| Compound | Symmetry | Functional | Total magnetic moment per atom [μ_B/atom] | experiment |
|---|---|---|---|---|
| SrGaTeO6 | No. 163 | r2SCAN | 0.11 | - |
| Am2Ge2O7 | No. 227 | r2SCAN | 1.09 | - |
| half-Heusler VCoSb | - | r2SCAN | 0.33 | saturation moment per atom = 0.06 μB (C1_b half-Heusler) |
| TaVIrPt | No. 47 | r2SCAN | 0.00 | - |
| Ti8Sn | No. 139 | r2SCAN | 0.00 | - |
| TaTe2 | P-6m2 | r²SCAN+rVV10 | 0.25 | - |
| La3CrTi3O12 | No. 1 | r²SCAN+U | 0.00 | - |
| BaFeN2 | No. 15 | r2SCAN | 0.00 | - |
| Sr2EuTaO6 | No. 148 | r2SCAN | 0.60 | - |
| Yb2AmNbO6 | No. 7 | r2SCAN | 0.60 | - |
| Ta3V2Ru | No. 123 | r2SCAN | 0.00 | - |
| Ba3CeCr2O9 | C2 | r²SCAN+U | 0.00 | - |
| Ga2CrNpO8 | No. 65 | r2SCAN | 0.00 | - |
| RhPt2Ag | No. 166 | r2SCAN | 0.25 | - |
| Rb3CeSb2Te6 | C2/m | r²SCAN+rVV10 | 0.08 | - |
| SrFeRuAs2 | No. 119 | r2SCAN | 0.00 | - |
| Rb2Pa(BO3)2 | No. 166 | r2SCAN | 0.00 | - |
| CsMn(SeO4)2 | No. 12 | r2SCAN | 0.00 | - |
| Ac4Co3FeO12 | No. 2 | r²SCAN+U | 0.45 | - |
| Y4Mg3Fe2 | No. 10 | r2SCAN | 0.33 | - |
| Y3ZnGa2 | No. 164 | r2SCAN | 0.00 | - |
| Zr6FeAs2 | No. 189 | r2SCAN | 0.00 | - |
| RbCrF6 | No. 148 | r²SCAN+U | 0.12 | - |
| RbAgRuCl6 | No. 5 | r²SCAN+rVV10 | 0.22 | - |
| MnRh5Ir2 | No. 139 | r2SCAN | 0.39 | - |
| SrCrNiAs2 | No. 119 | r2SCAN | 0.40 | - |
| Fe3Rh4Zn | No. 166 | r2SCAN | 1.72 | - |
| Ba2BeNpS5 | No. 36 | r²SCAN+rVV10 | 0.00 | - |
| KCaRuCl6 | No. 163 | r²SCAN+rVV10 | 0.00 | - |
| Fe3Mo5N8 | C2/m | r2SCAN | 0.00 | - |
| MnPd6Al | No. 123 | r2SCAN | 0.57 | - |
| Ba2NiNbO6 | No. 225 | r²SCAN+U | 0.10 | - |